Calculations on Si–O bond cleavage in SiF$_3$-OSiH$_3$ (a cluster model of SiO$_2$) by HF in aqueous solution (associative path, 1 extra explicit water, 1 M etchant) with DLPNO-CCSD(T)/CBS//B3LYP-D4 plus ωB97M-V/SMD solvation (remark: this method missed its lab check; a structure keeps a stray imaginary mode) yield a relative free energy at 25 °C of the adduct formed as the second intermediate, with the sum of the isolated reactants set to zero of 27.8 kJ/mol.
With ωB97M-V/C-PCM//B3LYP-D4, we obtain for the Si(NHSiH$_3$)$_2$(NH$_2$)-NHSiH$_3$ + HF reaction in water (Si–N bond breaking, silicon nitride cluster model) (3 extra explicit H2O, [etchant] = 1 M, associative pathway) (remark: this method missed its lab check) a relative free energy at 25 °C of the adduct formed as the second intermediate, with the sum of the isolated reactants set to zero of 34.8 kJ/mol, a ΔG(separated reactants → H-transfer TS3) at 25 °C of 41.4 kJ/mol and a ΔG(INT3, adduct) vs. separated reactants at 25 °C of 2.0 kJ/mol.
Calculations on the aqueous cleavage of the Si-O bond of SiH-O at a corner of the cage Si4O6, whose other corners bear H (a cluster model of hydrogen silsesquioxane) by water (helped by H3PO4) (3 extra explicit H2O, [etchant] = 1 M, associative pathway) with r²SCAN-D4/SMD//B3LYP-D4 (remark: this method missed its lab check) yield a relative free energy at 25 °C of the adduct formed as the second intermediate, with the sum of the isolated reactants set to zero of 32.5 kJ/mol.
Calculations on the aqueous cleavage of the Si-O bond of SiF3-OSi(OH)3 (a cluster model of SiO2) by HF (1 further explicit water, etchant at 1 mol/L, associative path) with ωB97M-V/SMD//B3LYP-D4 (remark: this method missed its lab check; a structure keeps a stray imaginary mode) yield a relative free energy at 25 °C of the adduct formed as the second intermediate, with the sum of the isolated reactants set to zero of 23.5 kJ/mol.
Calculations on Si–Ge bond cleavage in SiH$_2$(GeH$_3$)-GeH$_3$ (a cluster model of SiGe) by HF in aqueous solution (4 extra explicit H2O, [etchant] = 1 M, associative pathway) with ωB97M-V/SMD//B3LYP-D4 (remark: this method missed its lab check; a structure keeps a stray imaginary mode) yield a Gibbs free energy of the second intermediate (bond cleaved, new group on the central atom) relative to the separated reactants at 25 °C of 92.5 kJ/mol.